{"formula": "a-HfO2 slab with 6.7 surface OH per nm²", "case": "reaction C11H19O2* + H2O → Hthd + OH* at a full inhibitor layer of 2,2,6,6-tetramethyl-3,5-heptanedione (enol) (bound by Hthd + OH* → C11H19O2* + H2O; 1.7 per nm²), A = 1.19 nm² per cell", "xc": "r²SCAN+rVV10", "remark": "this method missed its lab check on layers' densities and losses; one patch of a glass that a learned potential made", "reaction energy with the products still adsorbed, referenced to the separated reactants [eV]": 0.65, "net reaction energy with reactants and products at infinite separation [eV]": 1.14, "by-product desorption energy [eV]": 0.50}
{"formula": "alpha-cristobalite SiO2(101) with 4.9 surface hydroxyls per nm² present as single silanols", "case": "reaction O-H* + Hf(MeCp)2Me(OMe) → O-Hf(MeCp)2(OMe)* + CH4 (Hf(MeCp)2Me(OMe) = methoxo(methyl)bis(methylcyclopentadienyl)hafnium), A = 1.63 nm² per cell", "xc": "rev-vdW-DF2//r²SCAN+rVV10", "remark": "not checked against measurements", "net reaction energy with reactants and products at infinite separation [eV]": -2.27}
{"formula": "clean TiN(100)", "case": "reaction Ru(EtCp)(NC4H4) → C11H12NRu* + H* (by C-H scission, on the surface's metal atoms; Ru(EtCp)(NC4H4) = (ethylcyclopentadienyl)(pyrrolyl)ruthenium) at a full inhibitor layer of acetic acid (bound by AcOH → C2H3O2* + ½ H2; 5.6 per nm²), less one molecule per cell,, A = 1.78 nm² per cell", "xc": "optB88-vdW//r²SCAN+rVV10", "remark": "not checked against measurements; other bonds change too", "reaction energy with the products still adsorbed, referenced to the separated reactants [eV]": 0.24}
{"formula": "clean (110) surface of tungsten", "case": "reaction HfCpCl3 → Hf(C5H5)Cl2* + Cl* (HfCpCl3 = trichloro(cyclopentadienyl)hafnium) at a full inhibitor layer of aniline (bound by aniline → C6H6N* + ½ H2; 2.7 per nm²), A = 1.48 nm² per cell", "xc": "rev-vdW-DF2//r²SCAN+rVV10", "remark": "not checked against measurements", "reaction energy with the products still adsorbed, referenced to the separated reactants [eV]": -0.68}
{"formula": "amorphous Si3N4 with surface densities of 4.3 NH2 and 4.3 NH per nm²", "case": "reaction N-H* + Cu(dmap)2 → N-Cu(dmap)* + Hdmap (Cu(dmap)2 = bis(1-dimethylamino-2-propoxo)copper), A = 2.33 nm² per cell", "xc": "r²SCAN+rVV10", "remark": "not checked against measurements; its edge-sharing tetrahedra may be unusually reactive; one patch of a glass that a learned potential made; the slab has a lower form", "reaction energy with the products still adsorbed, referenced to the separated reactants [eV]": -0.83, "net reaction energy with reactants and products at infinite separation [eV]": 0.23, "by-product desorption energy [eV]": 1.06}
{"formula": "clean (0001) surface of ruthenium", "case": "reaction Ru(tmm)(CO)3 → C7H5O3Ru* + H* (by C-H scission; Ru(tmm)(CO)3 = tricarbonyl(trimethylenemethane)ruthenium) at a full inhibitor layer of (dimethylamino)dimethyl(octyl)silane (bound by SiMe2(nOct)(NMe2) → SiC12H28N* + ½ H2; 1.9 per nm²), less one molecule per cell,, A = 1.57 nm² per cell", "xc": "r²SCAN+rVV10", "remark": "not checked against measurements; the reference layer relaxed to a lower form", "reaction energy with the products still adsorbed, referenced to the separated reactants [eV]": -1.49}
{"formula": "clean (111) surface of copper", "case": "reaction RuO4 → RuO3* + O* at a full inhibitor layer of 1-octanethiol (bound by OctSH → C8H17S* + ½ H2; 6.1 per nm²), A = 1.48 nm² per cell", "xc": "r²SCAN+rVV10", "remark": "not checked against measurements", "reaction energy with the products still adsorbed, referenced to the separated reactants [eV]": -0.94}
{"formula": "Mo native oxide, modeled as a-MoO3 with 4.1 OH/nm²", "case": "reaction Hf(NMe2)4 → Hf(NMe2)3* + NMe2* (Hf(NMe2)4 = tetrakis(dimethylamido)hafnium) at a full inhibitor layer of butylphosphonic acid (bound by BuPO3H2 + OH* → PC4H10O3* + H2O; 3.4 per nm²), less one molecule per cell,, A = 1.46 nm² per cell", "xc": "HSE06-D3(BJ)//r²SCAN+rVV10", "remark": "not checked against measurements; a structure isn't fully relaxed; its electronic state is in doubt; one patch of a glass that a learned potential made; other bonds change too; the reference layer relaxed to a lower form", "reaction energy with the products still adsorbed, referenced to the separated reactants [eV]": -1.95}